Calculated properties

At the r2SCAN level, the (10-10) facet of HgPdLa [P-62m] (13.4 Å thick film) shows a mean nearest-neighbour distance of 2.900 Å, a film thickness t from the outermost nuclear positions of 11.62 Å and a shortest interatomic distance of 2.816 Å.
According to r2SCAN, the neutral mercury vacancy in ZnHgTe₂ [Pna2₁] (32 atoms/cell) has a mean outward relaxation of the nearest neighbours around the defect of -0.234 Å and a displacement d_max of the most displaced host atom of 0.260 Å.
At the MACE-MPA-0 (machine-learned potential) level, germanium substituting for carbon (site 2 of 3) in Ta₂Zr₄C₅ [C2/m] (1 in every 15 substituted) shows a substitution energy E_sub of 2.96 eV.
According to PBEsol, a neutral Yb vacancy in YbNi4Au [F-43m] (24-atom cell) has a mean outward relaxation of the nearest neighbours around the defect of -0.054 Å and a displacement d_max of the most displaced host atom of 0.126 Å.